Simulation summary

- Rh3Ga2Sn (P4/mmm): DFT (r2SCAN) ρ_calc 10.68 g cm⁻³, crystal binding energy relative to isolated atoms 4.78 eV/atom, density of states at the Fermi level 0.322 per eV per atom